Simulation summary

| Formula | System | Method | Remark | Log10 of the rate constant in cm³ molecule⁻¹ s⁻¹ (100 °C, high-pressure limit) | Log10 of the rate constant in cm³ molecule⁻¹ s⁻¹ (200 °C, high-pressure limit) | Log10 of the rate constant in cm³ molecule⁻¹ s⁻¹ (300 °C, high-pressure limit) | Log10 of the rate constant in cm³ molecule⁻¹ s⁻¹ (400 °C, high-pressure limit) |
|---|---|---|---|---|---|---|---|
| the gas-phase protolysis Al(C2H5)F2 + HF → AlF3 + C2H6 | - | transition-state theory with Eckart tunneling on PW6B95-D3(BJ)//ωB97X-D3(BJ) | the same calculation in ωB97M-V missed its lab check on rates; overstated, as the saddle lies below the reactants | -10.8 | -11.3 | -11.6 | -11.8 |
| SiF3CH3 + HF → SiF4 + CH4 (gas-phase protonolysis) | - | transition-state theory with Eckart tunneling on PBE0-D3(BJ)//ωB97X-D3(BJ) | the same calculation in ωB97M-V missed its lab check on rates | -33.0 | -28.9 | -26.2 | -24.2 |
| gas-phase reaction HfCp2Cl2 + Si(NH2)4 → Hf(NH2)Cp2Cl + SiCl(NH2)3 | second reactant: a molecular model of an amino group; surface modeled: silicon nitride | transition-state theory with Eckart tunneling on PBE0-D3(BJ)//ωB97X-D3(BJ) | not checked against measurements; part of the path wasn't followed, so the barrier may be higher | -27.6 | -25.1 | -23.4 | -22.2 |
| gas-phase protonolysis WOCl4 + CH3C(O)OH → WO(CH3C(O)O)Cl3 + HCl | - | transition-state theory with Eckart tunneling on PW6B95-D3(BJ)//ωB97X-D3(BJ) | the same calculation in ωB97M-V missed its lab check on rates; overstated, as the saddle lies below the reactants | -13.1 | -13.4 | -13.6 | -13.7 |
| ligand redistribution WO(CH3)2F2(g) + Al(CH3)3(g) → WO(CH3)3F(g) + Al(CH3)2F(g) | - | transition-state theory with Eckart tunneling on r²SCAN-D4//ωB97X-D3(BJ) | not checked against measurements; in ωB97M-V at 300 °C it's limited by collisions, so only an upper bound; overstated, as the saddle lies below the reactants | -9.5 | -9.9 | -10.7 | -11.3 |
| GeH4 + (CH3)3CNH2 → GeH3NHC(CH3)3 + H2 (gas-phase protonolysis) | - | transition-state theory with Eckart tunneling on PW6B95-D3(BJ)//ωB97X-D3(BJ) | the same calculation in ωB97M-V missed its lab check on rates | -40.4 | -34.8 | -31.1 | -28.4 |
| abstraction reaction Ti(CH3)Cl3 + O → Ti(CH2)Cl3 + OH in the gas phase | - | transition-state theory with Eckart tunneling on ωB97M-V//ωB97X-D3(BJ) | not checked against measurements; a lower saddle may exist | -14.7 | -14.2 | -13.8 | -13.5 |
| Nb(CH3)3Cl2 + CH3OH → Nb(CH3O)(CH3)3Cl + HCl (gas-phase protonolysis) | - | transition-state theory with Eckart tunneling on r²SCAN-D4//ωB97X-D3(BJ) | the same calculation in ωB97M-V missed its lab check on rates | -15.7 | -15.4 | -15.1 | -14.9 |
| ligand redistribution Ti(CH3)2Cl2(g) + Al(CH3)3(g) → Ti(CH3)3Cl(g) + Al(CH3)2Cl(g) | - | transition-state theory with Eckart tunneling on ωB97M-V//ωB97X-D3(BJ) | not checked against measurements; a lower saddle may exist; overstated, as the saddle lies below the reactants | -12.1 | -12.7 | -13.1 | -13.3 |
| the gas-phase ligand exchange WH2Br3 + AlH3 → WH3Br2 + AlH2Br | - | transition-state theory with Eckart tunneling on PBE0-D3(BJ)//ωB97X-D3(BJ) | not checked against measurements; in ωB97M-V at 300 °C it's limited by collisions, so only an upper bound; overstated, as the saddle lies below the reactants; the pair may be trapped as a complex; strong spin-orbit coupling is left out | -9.4 | -9.3 | -9.3 | -9.3 |
| Sn(CH3)3I + HI → Sn(CH3)2I2 + CH4 (gas-phase protonolysis) | - | transition-state theory with Eckart tunneling on PW6B95-D3(BJ)//ωB97X-D3(BJ) | the same calculation in ωB97M-V missed its lab check on rates | -24.5 | -22.3 | -20.8 | -19.7 |
| gas-phase protolysis Ru(acac)3 + HI → Ru(acac)2I + Hacac | Hacac: acetylacetone (enol), acac: acetylacetonate | transition-state theory with Eckart tunneling on PW6B95-D3(BJ)//ωB97X-D3(BJ) | the same calculation in ωB97M-V missed its lab check on rates | -22.2 | -20.6 | -19.5 | -18.7 |
| ligand redistribution SiH2I2(g) + AlI3(g) → SiHI3(g) + AlHI2(g) | - | transition-state theory with Eckart tunneling on CCSD(T)//ωB97X-D3(BJ) | not checked against measurements; its basis overbinds saddles with such heavy atoms, so the barrier is probably too low | -26.0 | -24.0 | -22.7 | -21.7 |
| gas-phase silylation reaction Ti(CH3CH(CH3)O)4 + SiH4 → Ti(CH3CH(CH3)O)3(SiH3) + CH3CH(CH3)OH | - | transition-state theory with Eckart tunneling on ωB97M-V//ωB97X-D3(BJ) | not checked against measurements | -36.0 | -31.2 | -28.0 | -25.8 |
| reaction MoBr4(g) + Si2Cl6(g) → Mo(SiCl3)Br3(g) + SiBrCl3(g) | - | transition-state theory with Eckart tunneling on PBE0-D3(BJ)//ωB97X-D3(BJ) | not checked against measurements | -39.0 | -34.0 | -30.8 | -28.4 |
| MoCl5 + HBr → MoBrCl4 + HCl (gas-phase protonolysis) | - | transition-state theory with Eckart tunneling on PW6B95-D3(BJ)//ωB97X-D3(BJ) | the same calculation in ωB97M-V missed its lab check on rates | -15.9 | -15.4 | -15.1 | -14.8 |